First-principles data

crystal & system & theory & remark & result \\
\hline
methylated a-SiO$_2$ (SiOCH model) with 2.8 Si-CH$_3$ and 1.4 OH per nm² & MoO2Cl2 adsorbed on a full inhibitor layer of butylphosphonic acid (bound by BuPO3H2 + OH* → PC4H10O3* + H2O; 0.7 per nm²), 1.45 nm² cell, gas at 10 Pa & transition-state theory on rev-vdW-DF2//r²SCAN+rVV10 & not checked against measurements; one patch of a glass that a learned potential made; the slab may have a lower form; with estimated vibrations & log10 of the equilibrium site occupancy (fraction of sites) by the intact molecule at 400 °C, neglecting reactions -7.8 \\
amorphous Si$_3$N$_4$ film surface with NH$_2$ and NH site densities of 4.3 and 4.3 nm⁻², respectively & hydridodimethylaluminium adsorbed, 1.16 nm² cell, gas at 10 Pa & transition-state theory on r²SCAN+rVV10 & not checked against measurements; one patch of a glass that a learned potential made; the slab has a lower form & log10 of the equilibrium site occupancy (fraction of sites) by the intact molecule at 250 °C, neglecting reactions 0.0 \\
W (110), bare & bis(diethylamino)silane adsorbed on a full inhibitor layer of butanethiol (bound by BuSH → C4H9* + S* + ½ H2; 2.7 per nm²), less one molecule per cell,, 1.48 nm² cell, gas at 10 Pa & transition-state theory on r²SCAN+rVV10 & not checked against measurements; with estimated vibrations & log10 of the equilibrium site occupancy (fraction of sites) by the intact molecule at 250 °C, neglecting reactions 0.0 \\
Ru (0001), bare & tetraisopropoxohafnium adsorbed on a full inhibitor layer of (dimethylamino)trimethylsilane (bound by SiMe3(NMe2) → SiC5H14N* + ½ H2; 1.9 per nm²), 1.57 nm² cell, gas at 10 Pa & transition-state theory on r²SCAN+rVV10 & not checked against measurements; with estimated vibrations & log10 of the equilibrium site occupancy (fraction of sites) by the intact molecule at 250 °C, neglecting reactions -12.8 \\